Computed values

Task: estimate the r²SCAN result for an O atom (bonded to 2 Ga and 1 Zn; 2.89 Å from the defect) at an O vacancy (charge 0; the missing O was bonded to 1 In and 2 Ga; nearest metals Ga at 1.4 Å, Ga at 1.5 Å, In at 3.3 Å, In at 3.4 Å and Ga at 3.5 Å) in amorphous InGaZnO_x (In/Ga/Zn molar ratio 1/2/1) (remark: such values missed their lab check; a learned potential made the glass; includes a lasting rearrangement of the glass).
Answer: NQCC C_Q for ¹⁷O 5.47 MHz and EFG asymmetry parameter η 0.41

Task: estimate the r2SCAN with semicore states result for an O atom (bonded to 1 In, 1 Ga and 2 Zn at 1.87 to 2.19 Å) in amorphous In-Ga-Zn oxide (In:Ga:Zn = 2:3:1) (defect-free, quenched sample 3) (remark: such values missed their lab check; a learned potential made the glass).
Answer: NQCC C_Q for ¹⁷O 2.44 MHz

Q: What does DD-r2SCAN give for Mn on Ti's site in anatase TiO2 [I41/amd] (net spin 3 μB at charge 0 and 4 μB at charge -1) (remark: the host also self-traps holes; such barriers missed their lab check, and real ones can be far lower)?
A: The classical hole capture barrier at charge -1 from the configuration coordinate diagram is 0.53 eV and the ΔE$_{b}$ for h⁺ capture (Marcus), initial charge state -1 is 0.44 eV.

Task: estimate the rev-vdW-DF2 result for H2 adsorbed on Al-terminated D023-ZrAl3(110).
Answer: intra-adsorbate H–H bond length 0.75 angstrom

Task: estimate the r2SCAN+rVV10 result for the ligand transfer F* + SiHCl(CH3)2 → Cl* + SiHF(CH3)2, which hands Cl to a top Ca atom (originally bonded to 7 F) on CaF2(111) (1.52 nm² cell).
Answer: change in zero-point energy from the adsorbed state to the transition state 0.02 eV, zero-point vibrational energy correction to the TS energy, with separated reactants as the zero of energy 0.04 eV, ZPVE correction to the adsorption energy before reaction 0.02 eV and zero-point contribution to the reaction energy with reactants and products both at infinite separation 0.01 eV

Q: What does r2SCAN molecular dynamics give for one impact of a neutral 25 eV Ar atom on β-Si$_{3}$N$_{4}$ (0001) with 6.0 NH$_{2}$ and 6.0 NH per square nanometre, in which 6.0 NH$_{2}$ per square nanometre have been exchanged for Cl (normally incident, aimed 0.08 Å from H at height 0.7 Å and 0.49 Å from N at depth 0.1 Å, substrate temperature 0 K, depths relative to the highest substrate atom, negative above it) (remark: one trajectory, not a mean)?
A: The kinetic energy carried by the projectile 1.2 fs into the trajectory is 25.02 eV, the kinetic energy carried by the projectile 7.1 fs into the trajectory is 24.95 eV, the kinetic energy carried by the projectile 13 fs into the trajectory is 24.55 eV, the kinetic energy carried by the projectile 19 fs into the trajectory is 23.28 eV, the kinetic energy carried by the projectile 25.1 fs into the trajectory is 19.78 eV and the kinetic energy carried by the projectile 32.7 fs into the trajectory is 11.05 eV.

Task: estimate the HSE06 ΔSCF on r2SCAN+rVV10 geometries result for a Ta atom (in C8H24N4Ta; bonded to 4 N, and to N of the surface) of reacted Ta(NMe2)5 (split into C8H24N4Ta (on Al and N) and C2H6N (on Al)) on clean AlN(10$\bar{1}$0) surface (surface coverage 0.59 nm⁻²) (remark: not checked against measurements; other products may be lower; less sure, as electrons probably drifted into a level that the hole pulls down; less sure for a transition metal in a compound).
Answer: core-level shift ΔE$_{B}$ of Ta 4f7/2 referenced to Ta bonded to 5 N in isolated PDMAT molecules 1.70 eV

Task: estimate the harmonic transition-state theory on rev-vdW-DF2 result for the surface reaction Al(N(CH$_{3}$)$_{3}$)(ads) → Al(ads) + N(CH$_{3}$)$_{3}$(ads) on Ni$_{2}$Al$_{3}$(10$\bar{1}$1) with Al termination (remark: this method missed its lab check on barriers).
Answer: log10 k$_{f}$(200 °C) in s⁻¹ 6.8, log10 k$_{f}$(300 °C) in s⁻¹ 8.0, log10 k$_{f}$(400 °C) in s⁻¹ 8.8 and base-10 logarithm of the per-site reverse rate constant in s⁻¹ at 300 °C and unit coverages 7.7

Task: estimate the PBEsol on HSE06 geometries result for the Y-Si pair (Y$_{La}$–Si$_{La}$) in A-lanthanum(III) oxide (charge 0, spin 1/2, about Cs symmetry, nucleus: La with 7 O at 2.37 to 2.83 Å, 5.2 Å from the atom with the most spin) (remark: this charge is never the stable one).
Answer: N↑ − N↓ in the atom's Voronoi cell 0.057 electrons

Task: estimate the r²SCAN result for an O atom (bonded to 4 In; 2.92 Å from the defect) at interstitial H (charge -1; as H on metal; nearest metals In at 1.8 Å, In at 2.3 Å, In at 2.7 Å, In at 3.0 Å and Ga at 3.2 Å) in amorphous InGaZnO_x (In/Ga/Zn molar ratio 3/1/1) (remark: not checked against measurements; a learned potential made the glass; usually not the lowest form at this charge; without the cell's charged background, about 0.2 eV higher per unit of positive charge; with the core hole its sign may differ).
Answer: initial-state contribution to the O 1s binding energy shift from the average over O atoms in the defect-free film 0.24 eV and initial-state contribution to the O 1s binding energy shift, referenced to the same atom with no defect present -0.04 eV

Task: estimate the r2SCAN+rVV10//rev-vdW-DF2 result for the reaction CH3C(CH)OH* → CH3C(CH)O* + H* on Al-terminated NiAl(100) (remark: the same calculation in rev-vdW-DF2 missed its lab check).
Answer: activation energy (E$_{a}$) relative to the adsorbed reactant state 0.31 eV

Q: What does LAK + Landauer transport give for W at the symmetric Σ9 (221)[1$\bar{1}$0] tilt GB in Ir (fcc) (dopant on Ir site, 4.51 dopant atoms/nm²) (remark: the same calculation in r2SCAN missed its lab check on pure metals' clean boundaries; may not be converged)?
A: The change in specific resistance relative to the clean grain boundary is 0.277 fΩ m², the specific resistance (resistance × area) is 0.951 fΩ m², the mean probability of electron backscattering at the interface is 64.7 % and the area-normalized Landauer conductance is 0.6799 ×10¹⁵ S/m².

Task: estimate the r²SCAN result for the Pt-In pair (Pt$_{Si}$–In$_{Si}$) in Si (elemental silicon) (lowest formation energy configuration for each q) (remark: the spin is unsure).
Answer: V$_{rel}$ (q = -1, E$_{F}$ = VBM) 9.4 Å³, ΔV$_{rel}$ (q = -1, E$_{F}$ = E$_{C}$) 12.2 Å³, (dE_f/dε_∥)_min over orientations, (001) biaxial strain, tension positive, q = -1, E$_{F}$ = E$_{VBM}$ -147 meV/%, largest (most positive) strain derivative of the formation energy among defect orientations, (001) biaxial tension, charge state -1, Fermi level at the valence band maximum -34 meV/%, minimum ∂E$_{form}$/∂ε over orientations, uniaxial tension along [110] with lateral relaxation, charge state -1, Fermi level at E$_{v}$ -165 meV/% and max ∂E$_{form}$/∂ε for [110] uniaxial stress, tension positive, maximum taken over orientations, charge state q = -1, ε$_{F}$ = VBM 27 meV/%

Task: estimate the transition-state theory on RPBE with r2SCAN+rVV10's prefactor result for a single silver adatom on tungsten (110) subjected to 3% in-plane biaxial compression (remark: not checked against measurements; only a scale, as the barrier is under 3 kT).
Answer: adatom hop rate per path along the easy diffusion direction at 400 °C 4.6e+10 s⁻¹

Q: What does HISS + transition-state theory with a kT/h prefactor give for a Si dangling bond (backed by two Si and one Ge) near the interface of SiO2 on Si0.5Ge0.5(001) strained to Si (0.8 Å into the Si0.5Ge0.5 from interface 2, total charge +1, reaction: Si-H + H on an anion → bare Si + H2) (remark: one path at one site in one model; the H2 is bound to the site; the same calculation in HSE06 missed its lab check)?
A: The base-10 logarithm of the reverse rate constant (s⁻¹) including zero-point energy at 125 °C is 8.6 and the base-10 logarithm of the reverse rate constant (s⁻¹) including zero-point energy at 400 °C is 10.6.

Task: estimate the HSE result for a Si dangling bond (backed by two C and one O) near the interface of SiO2 on 3C-SiC(001) (0.8 Å into the 3C-SiC from interface 1, total charge 0, reaction: Si• + H2O → Si-OH + H) (remark: one path at one site in one model; the bonds that change differ from those named; the products have a lower arrangement; not checked against measurements).
Answer: energy of reaction (final minus initial state) 1.74 eV

Task: estimate the HSE06 on r2SCAN+rVV10 geometries result for wurtzite GaN with Mg on 12.5% of the cation sites and Mo on 4.17% of the cation sites (stress-free, one quasi-random Ga40Mg6Mo2N48 cell, uniform polarization reversal through the layered hexagonal structure).
Answer: calculated E$_{g}$ (at the transition state) 1.76 eV

Q: What does DD-PBE0 give for the fluorine-on-oxygen substitutional defect in InGaZnO$_{4}$ (amorphous) (O site, original bond lengths Ga–O 1.86 Å, In–O 2.17 Å, Zn–O 2.18 and 2.19 Å) (remark: a learned potential made the glass; not checked against measurements; one site in one model)?
A: The Fermi level, counted upwards from the conduction band minimum, at which the ion takes two electrons and parts into a neutral O vacancy and a distant ion (charge +1) is 0.18 eV.

Task: estimate the r²SCAN result for an O atom (bonded to 3 Ga and 1 Zn; 2.39 Å from the defect) at an O vacancy (charge 0; the missing O was bonded to 3 Ga; nearest metals Ga at 1.5 Å, Ga at 1.6 Å, Ga at 2.8 Å, Ga at 3.1 Å and Ga at 3.7 Å) in amorphous gallium-zinc oxide (5:1 Ga:Zn) (remark: such values missed their lab check; a learned potential made the glass).
Answer: NQCC C_Q for ¹⁷O 4.79 MHz and EFG asymmetry parameter η 0.44

Task: estimate the DD-r2SCAN result for the W-Al pair (W$_{In}$–Al$_{In}$) in bixbyite indium sesquioxide (lowest formation energy configuration for each q) (remark: not checked against measurements).
Answer: lowest diagonal component of the elastic dipole tensor in its principal axes, for charge state +3 and a Fermi level at the valence band edge (positive if it swells the crystal) -12.6 eV, intermediate principal value of the force dipole tensor (elastic dipole, positive for dilation of the crystal) in the +3 charge state, E$_{F}$ at the valence band top -11.4 eV and P$_{1}$ in the +3 charge state for E$_{F}$ = E$_{v}$ (elastic dipole principal values ordered P$_{1}$ ≥ P$_{2}$ ≥ P$_{3}$, positive for dilatation of the crystal) -10.9 eV

Task: estimate the PBE0-D3(BJ)//ωB97X-D3(BJ) result for Ti(CH$_{3}$)Cl$_{3}$ + HN(CH$_{3}$)$_{2}$ → Ti(N(CH$_{3}$)$_{2}$)(CH$_{3}$)Cl$_{2}$ + HCl (protonolysis, gas phase) (remark: the same calculation in ωB97M-V missed its lab check on transition metals' reaction enthalpies).
Answer: heat of reaction ΔH at 298 K 47.6 kJ/mol

Task: estimate the r²SCAN result for Os on the Ti site in tetragonal strontium titanium oxide (total magnetic moment 2 μB for q = +2 and 3 μB for q = +1) (remark: the carrier changes its orbital on the way; depends on the cell's size; may include a distortion of the host itself; from an extrapolated curve; such barriers missed their lab check, and real ones can be far lower).
Answer: classical hole capture barrier at charge +1 from the configuration coordinate diagram 0.00 eV

Q: What does r²SCAN give for W on Ti's site in TiSi [Pnma] (remark: not checked against measurements)?
A: The heat of solution of tungsten (references: bulk W and bulk Ti) is 1.54 eV.

Q: What does ωB97M-V//ωB97X-D3(BJ) give for the gas-phase dissociation Mo(PH3)⁻ (in loosely held pieces) → Mo⁻ + PH3 (remark: not checked against measurements)?
A: The dissociation energy at 0 K is 0.11 eV.

Task: estimate the r²SCAN result for an O atom (bonded to 1 Ga and 2 Zn; 3.48 Å from the defect) at an O vacancy holding one H (charge +1; as H on metal; the missing O was bonded to 1 In, 1 Ga and 1 Zn; nearest metals Ga at 1.8 Å, In at 2.1 Å, Zn at 2.3 Å, Ga at 3.1 Å and In at 3.7 Å) in amorphous InGaZnO_x (In/Ga/Zn molar ratio 3/2/1) (remark: not checked against measurements; a learned potential made the glass; without the cell's charged background, about 0.2 eV higher per unit of positive charge; with the core hole its sign may differ).
Answer: initial-state contribution to the O 1s binding energy shift from the average over O atoms in the defect-free film -0.38 eV and initial-state contribution to the O 1s binding energy shift, referenced to the same atom with no defect present -0.10 eV

Q: What does DD-RSH-CAM give for Au on the Pb site in ordered PbZr$_{0.5}$Ti$_{0.5}$O$_{3}$ [R3m] (substitutional site 3a, coordination number 9 with O ligands, mean bond length at the site 2.77 Å) (remark: this charge state isn't settled)?
A: The nearest-neighbor Au-O distance (charge state -3) is 3.04 angstrom and the Δr(Au) from the lattice site, q = -3 is 0.41 angstrom.

Q: What does r2SCAN+rVV10 give for the reaction F* + H* → HF(g) (recombinative desorption) at two neighbouring top atoms (Ge-F and Ge-H) on otherwise hydrogen-terminated Ge(111) surface (lateral cell area of 1.25 nm²) (remark: this method missed its lab check on barriers)?
A: The activation barrier is 1.88 eV, the energy barrier of the reverse surface reaction, from adsorbed products is 0.22 eV and the E$_{a}$,overall incl. desorption (largest energy increase from any state to a later one) is 2.07 eV.

Task: estimate the GGA-PBEsol result for Ga-doped wurtzite Zn$_{0.67}$Mg$_{0.33}$O with Ga on 8.33% of cation sites and charge-compensating vacancies on 4.17% of cation sites (fully relaxed, single Zn$_{26}$Mg$_{16}$Ga$_{4}$O$_{48}$ SQS) (remark: not checked against measurements).
Answer: static dielectric constant perpendicular to c at fixed strain 8.12 and ε$_{33}$^S (static) 9.88

Task: estimate the GGA-PBEsol result for N/F anion-codoped Pca21 HfO$_{2}$, N on 1.56% and F on 1.56% of the anion sublattice (free of stress, Hf$_{32}$O$_{62}$NF per cell, coherent 180° polarization switching through the tetragonal (t) phase) (remark: not checked against measurements).
Answer: activation barrier for ferroelectric switching 80.4 meV per formula unit, energy difference between the reversed and initial states at fixed dopant positions 2.1 meV per formula unit and spontaneous polarization P$_{s}$ (half the switched charge along c) 52.7 μC cm⁻²

Task: estimate the RPBE//r2SCAN+rVV10 result for the reaction O(g) → O(surface) on 4H polytype SiC(11$\bar{2}$0), adsorbed O coverage 7.5 nm⁻² on the initially clean surface (A = 1.07 nm² per surface cell) (remark: r2SCAN+rVV10 missed its lab check on metals; a rebuilt layer, which a real surface needn't reach).
Answer: ΔE$_{r}$ averaged over coverage from 0 to this value -6.75 eV

Task: estimate the rev-vdW-DF2 on r2SCAN+rVV10 geometries result for the reaction Si-Si + NH3 → Si-NH2 + H-Si of one molecule with one Si-Si bond in Si$_{52}$N$_{56}$H$_{16}$ model of Si-rich a-SiN:H with 13% hydrogen content (one bond (d = 2.37 Å) picked for its low-lying product, attacked Si with 3 N and 1 Si neighbours, leaving Si with 3 N and 1 Si neighbours at 98°, 98°, 117° to the bond) (remark: not checked against measurements; the glass is a bond-switching model; other bonds change too).
Answer: E(pre-reaction complex) − E(empty glass) − E(free molecule) 1.38 eV

Task: estimate the r2SCAN+rVV10 result for anatase-structured TiO$_{2}$–SiO$_{2}$ ordered as a (100) superlattice (2/1 cation-layer period, stress-free, P1 symmetry) (remark: not checked against measurements).
Answer: calculated E$_{g}$ 2.57 eV